Simulation summary

| compound | case | method | remark | total germanium spin population [electrons] | total magnesium spin population [electrons] | total oxygen spin population [electrons] |
|---|---|---|---|---|---|---|
| quartz-type GeO2 | point defect Mg_Ge, q = +1, S = 3/2, approximately C2 symmetry | HSE06 hybrid DFT | a lower, rearranged state exists; the ground state is unsure | -0.04 | -0.01 | 3.06 |